Calculated properties

[r2SCAN on HSE06 geometries] monoclinic hafnium dioxide, H–O defect pair (Hᵢ–Oᵢ), charge 0, spin 1/2, about C1 symmetry, nucleus: O with 3 Hf at 2.03 to 2.11 Å, 2.35 Å from the atom with the most spin (remark: this charge is never the stable one; in a test radical the isotropic part was over 25% off the all-electron value): ¹⁷O Fermi contact term = -29.3 MHz, axial component of the ¹⁷O hyperfine tensor, (A∥ − A_iso)/2 = -14.9 MHz
[HSE06] α-quartz SiO2 (P3221), C on Si's site next to a vacancy of Si, charge -3, spin 1/2, about C1 symmetry, nucleus: O with 2 Si at 1.60 to 1.62 Å, part of the defect, 3.67 Å from the atom with the most spin (remark: HSE06, which gave the structure, may spread the hole too far): ¹⁷O Fermi contact term = 0.08 MHz, axial component of the ¹⁷O hyperfine tensor, (A∥ − A_iso)/2 = -0.16 MHz, ¹⁷O nuclear quadrupole coupling e²Qq/h = -5.74 MHz, electric field gradient asymmetry parameter = 0.24, N↑ − N↓ in the atom's Voronoi cell = 0.000 electrons
[PBEsol on HSE06 geometries] alpha-aluminium oxide (R3̄c), Fe interstitial defect (Feᵢ), charge +3, spin 1/2, about Ci symmetry, nucleus: O with 1 Fe at 1.88 Å and 4 Al at 1.91 to 2.16 Å, 1.88 Å from the atom with the most spin, mean of 2 alike: ¹⁷O Fermi contact term = -0.64 MHz, axial component of the ¹⁷O hyperfine tensor, (A∥ − A_iso)/2 = -6.20 MHz, ¹⁷O nuclear quadrupole coupling e²Qq/h = -2.95 MHz, N↑ − N↓ in the atom's Voronoi cell = 0.025 electrons
[r2SCAN on HSE06 geometries] wurtzite ZnO (P63mc), Fe on Zn's site, charge +1, spin 5/2, about C3v symmetry, nucleus: O with 1 Fe at 1.90 Å and 3 Zn at 2.03 Å, 1.9 Å from the atom with the most spin, mean of 4 alike (remark: in a test radical the isotropic part was over 25% off the all-electron value): ¹⁷O Fermi contact term = -14.3 MHz, axial component of the ¹⁷O hyperfine tensor, (A∥ − A_iso)/2 = -2.14 MHz
[r2SCAN on HSE06 geometries] HfZrO4 (Pc), interstitial H, polar orthorhombic phase, Hf and Zr in alternate (001) planes, charge 0, spin 1/2, about C1 symmetry, nucleus: O with 1 H at 1.01 Å, 2 Hf at 2.14 to 2.31 Å and 1 Zr at 2.27 Å, 3.39 Å from the atom with the most spin (remark: this charge is never the stable one; in a test radical the isotropic part was over 25% off the all-electron value): ¹⁷O Fermi contact term = -88.1 MHz, axial component of the ¹⁷O hyperfine tensor, (A∥ − A_iso)/2 = -10.8 MHz
[r2SCAN on HSE06 geometries] β-gallia (C2/m), Fe–H defect pair (Fe_Ga–Hᵢ), charge +1, spin 5/2, on the Ga site with 6 O at a mean 2.00 Å, about Cs symmetry, nucleus: O with 2 Ga at 1.84 to 1.96 Å and 1 Fe at 1.92 Å, 1.92 Å from the atom with the most spin, mean of 2 alike (remark: in a test radical the isotropic part was over 25% off the all-electron value): ¹⁷O Fermi contact term = -16.1 MHz, axial component of the ¹⁷O hyperfine tensor, (A∥ − A_iso)/2 = -2.14 MHz